At the DFT-r2SCAN level, Y<sub>2</sub>Tc<sub>3</sub>Ru in #194 shows a volume of 18 Å³ per atom. According to DFT-r2SCAN, a CaDyLuTa<sub>2</sub>WN<sub>6</sub>(001) slab in #20 (remark: may be polar) has a surface energy of 3.6 J/m². According to r²SCANh, NiAs-type vanadium monotelluride has a theoretical least direct gap of 1.42 eV, a density of 6.34 g/cm³ and an energy above competing phases of -143 meV/atom. At the r²SCAN+U level, Cr<sub>2</sub>TcO<sub>6</sub> in #136 shows a shear modulus of 117 GPa and a Young's modulus of 301 GPa. At the r²SCAN, harmonic level, NiMn<sub>4</sub>N<sub>5</sub> in #87 shows a lowest optical phonon at Γ (negative if imaginary) by r2SCAN of 193 cm⁻¹, a highest phonon at Γ without the LO shift by r2SCAN of 522 cm⁻¹, a lowest phonon among the waves that double the cell (negative if imaginary) by r2SCAN of 137 cm⁻¹, a most imaginary phonon (negative, or 0 if there is none) by r2SCAN of 0 cm⁻¹, a top of the phonon spectrum by r2SCAN of 548 cm⁻¹ and a mean phonon frequency by r2SCAN of 326 cm⁻¹. According to optB86b-vdW, RuNOF<sub>3</sub> in #41 has a net moment of 0.0 μB per atom. At the r²SCAN+rVV10 level, Mg<sub>3</sub>GeSb<sub>4</sub>(BF<sub>4</sub>)<sub>4</sub>F<sub>18</sub> in #146 shows a volume of 13 Å³ per atom. At the DFT-r2SCAN level, Co<sub>4</sub>Pt in #87 shows a shear modulus of 85 GPa and a Young's modulus of 223 GPa. According to r²SCAN+rVV10, with independent particles, Ir4Bi3Sb2S3 in R3 has a film's extinction coefficient k at 248 nm of 2.64 and a film's refractive index n at 248 nm of 2.49. According to r²SCAN, intrinsic part, bands filled at 300 K, TaW<sub>2</sub> in #164 has a spin Hall conductivity in r2SCAN with the spin along its own flow of 40 ħ/e S/cm and a spin Hall conductivity in r2SCAN of -905 ħ/e S/cm. At the DFT-r2SCAN level, low-temperature argyrodite Cu<sub>8</sub>GeS<sub>6</sub> shows an energy of formation of -0.2 eV per atom. Experiment gives Cu8GeS6 (Pmn21) a formation enthalpy of -425.9 kJ/mol (α, 298 K, EMF). According to r²SCAN with independent particles and HSE06's gap, where absorption reaches 1 per μm, Ca<sub>2</sub>InO(OH)<sub>3</sub> in #160 (gap: HSE06, wavelength: 589, thickness: 500) (remark: by direct transitions alone, 0.56 eV above the indirect gap) has a photon energy at which absorption reaches 1 per μm of 2.09 eV. According to DFT-r2SCAN, GaAl<sub>6</sub>Sb<sub>7</sub> in #173 has a shear modulus of 32 GPa and a Young's modulus of 81 GPa. According to r²SCAN+rVV10, dicalcium plumbide in #62 has a density of 4.96 g/cm³, an energy above competing phases of -88 meV/atom and a cohesive energy of 3.23 eV/atom. According to DFT-r2SCAN, GaGeSiP in #160 has a bulk modulus of 84 GPa. At the Boltzmann equation in PET-MAD, on a structure that the potential relaxed and DFT didn't level, YHfONSe in #164 (temperature: 300) shows a mean lattice thermal conductivity at 300 K by the Boltzmann equation in a learned potential of 8.70 W/(m K), a lattice thermal conductivity in its best direction at 300 K by the Boltzmann equation in a learned potential of 11.13 W/(m K), a lattice thermal conductivity in its worst direction at 300 K by the Boltzmann equation in a learned potential of 3.84 W/(m K), a ratio of the best direction's lattice thermal conductivity to the worst's at 300 K by the Boltzmann equation in a learned potential of 2.90, a mean lattice thermal conductivity with one isotope of each element at 300 K by the Boltzmann equation in a learned potential of 9.21 W/(m K) and a mean width of the phonons, as a share of their frequency, at 300 K by the Boltzmann equation in a learned potential of 0.95 %.